Calculated properties

| Crystal | Space group | System | Theory | Result |
|---|---|---|---|---|
| triclinic Li$_{4}$Co$_{3}$O$_{7}$ | P1, No. 1 | - | r2SCAN+U | maximum on-site magnetic moment 1.72 μB; μ_0M_s 0.00 T; FM stabilisation energy against the most favourable competing order -11.8 meV per magnetic atom |
| O3-type NaCrO$_{2}$ | - | - | DFT (r2SCAN) | modulus of rigidity 91.1 GPa; modulus of elasticity 224 GPa |
| BeTiN2 | P3m1 | - | r2SCAN+rVV10 | ρ 4.01 g/cm^3; cohesive energy 6.09 eV per atom |
| tetragonal CsMnSb | P4/nmm, No. 129 | - | DFT (PBE) | V/N 34.9 Å3/atom |
| trigonal LiSr$_{2}$Mg$_{2}$N$_{3}$ | P3m1, No. 156 | - | derived from the RPA on formation and cohesion (on PBEsol's orbitals) | E$_{form}$(RPA) normalised by the number of N atoms -1.80 eV |
| tetragonal KAuI$_{4}$ | I4/mcm, No. 140 | - | hybrid DFT (HSE06) | net magnetic moment μ 0.00 Bohr magnetons per atom |
| tetragonal KSrRuO$_{4}$ | P4/nmm, No. 129 | double counting: following, kelvin: 600 | PBEsol+DMFT at 600 K | relative spectral weight of the magnetic ions at the poorer edge of that gap 0.0 % |
| monoclinic CsWOF$_{5}$ | Cm, No. 8 | - | hybrid DFT (HSE06) | calculated electronic band gap 6.03 eV |